First-principles data

At the PBEsol level, La8SbPTe6 (space group No. 12) shows an average distance d_avg from P to the 6 nearest atoms of 2.984 Å and an average distance d_avg from Sb to the 6 nearest atoms of 3.154 Å.

At the r²SCAN level, Mg4Hf2Ti2P3N5 (space group No. 1) shows an average distance d_avg from P to the 6 nearest atoms of 2.549 Å.

At the r²SCAN level, Sr6AsP2At3 (space group No. 12) shows an average distance d_avg from P to the 6 nearest atoms of 3.041 Å and an average distance d_avg from As to the 6 nearest atoms of 3.089 Å.

According to HSE06, Cs2Rb2Na8AsP3 (space group Fmm2) has an average distance d_avg from P to the 6 nearest atoms of 2.947 Å.